Calculations on ordered CrSeCl₀.₅I₀.₅ in Pmm2, orthorhombic with r2SCAN+SOC yield a largest spin moment on one atom of 3.153 μB and a largest orbital moment on one atom, in size of 0.020 μB. With r2SCAN, we obtain for Au₇Ag₂ in P3̄1m, trigonal a formation energy of -0.04 eV per atom. Calculations on CaYPt₂Ga in Imm2, orthorhombic with PBEsol yield a density of states within about 0.2 eV of the Fermi level of 0.646 states/eV per atom, a shear modulus (Hill average) of 39.18 GPa, a Young's modulus (Hill average) of 104.7 GPa, a Poisson's ratio (Hill average) of 0.336, a longitudinal speed of sound in a polycrystal of 4.061 km/s and a transverse speed of sound in a polycrystal of 2.018 km/s. Calculations on SrCuSF in P4/nmm, tetragonal (uniaxial strain ε = -3.6% along [001]) with M08-SO yield an onset of strong absorption (10 per μm) of 6.036 eV, a reflectance at 589 nm of 11.13 %, a refractive index at 589 nm of 2.001, an extinction coefficient at 589 nm of 0.000, a refractive index at 193 nm of 2.618 and an extinction coefficient at 193 nm of 0.306. With r2SCAN, we obtain for Al₃Se₂S in C2/m, monoclinic (ordered, space group Immm) a lattice constant a of 6.542 Å, a lattice constant b of 11.32 Å, a lattice constant c of 3.794 Å, a density of 3.916 g/cm³ and a mean distance to the nearest neighbour of 2.625 Å. With r2SCAN, we obtain for SrAu₂SnSe₄ in I222, orthorhombic (at p = 8 GPa) a lattice constant a of 6.706 Å, a lattice constant b of 7.367 Å, a lattice constant c of 7.727 Å, a density of 7.971 g/cm³, a mean distance to the nearest neighbour of 2.526 Å and a shortest distance from Sr to its first shell of neighbours of 3.075 Å. Calculations on KLiTlAs in R3m with HSE06 (remark: doubtful: it includes the strain energy of another functional's geometry) yield a formation energy of -0.46 eV per atom. With r2SCAN, we obtain for CaNi₅ in P6/mmm, hexagonal (at the lattice parameters of GdNi₅) a density of states within about 0.2 eV of the Fermi level of 0.881 states/eV per atom, a spin polarisation near the Fermi level of -68.80 % and a largest spin moment on one atom of 0.569 μB.